Task: estimate the DFT-HSE06 result for NaLi5MnCl8 (#71) (remark: doubtful: it includes the strain energy of another functional's geometry).
Answer: alloy formation enthalpy from the Fm-3m parent compounds Na6MnCl8 and Li6MnCl8 9.614 meV atom⁻¹

Task: estimate the DFT-PBE result for PdAl2(111) (#225) (13.7 Å thick).
Answer: γ_surf 1.1 J m-2